HSE06 with r2SCAN's spin-orbit shift predicts that Mo0.5W0.5Te2 on PtSSe has a computed lower sheet's gap of 2.111 eV and a computed upper sheet's gap of 1.286 eV.

r2SCAN+rVV10 gives full-Heusler Co2MnAl(110) deposited on tetragonal ZnSnP2(110) a shortest distance across of 2.13 Å and an interface dipole of 0.21 eV.

r2SCAN+rVV10 predicts that V(100)/MoSSe monolayer (S side down) (remark: the sheet didn't stay whole) has a unrelaxed work of separation of 5.053 J/m², a spacing of 1.481 Å, a work function of the contact of 3.794 eV and a change of vacuum level on adding the sheet of 0.887 eV.

r2SCAN+rVV10 predicts that body-centered cubic Nb(110) deposited on rhombohedral CuGaO2(01-12) has a shortest distance across of 2.04 Å and an interface dipole of 0.35 eV.

r2SCAN+rVV10 with HSE06 band edges predicts that Mn5Si3-type Ti5Si3(10-11) deposited on tetragonal PbTiO3(100) (remark: this method failed a lab check: a barrier's change between two metals on one substrate) has an electron barrier of 0.40 eV and a hole barrier of 2.46 eV.

r2SCAN+rVV10 predicts that bilayer MoS2 (remark: this method failed a lab check: work of separation) has a work of separation of 0.346 J/m².

HSE06 predicts that cubic AlAs(110) on top of tetragonal AgInS2(110) (remark: not checked against measurements) has a valence offset (film less substrate) of 0.56 eV and a conduction offset (film less substrate) of 1.08 eV.

r2SCAN+rVV10 gives cubic CdS(100) deposited on orthorhombic Mg2SiO4(101) a work of separation of 1.33 J/m², a shortest distance across of 2.12 Å and an interface dipole of 1.13 eV.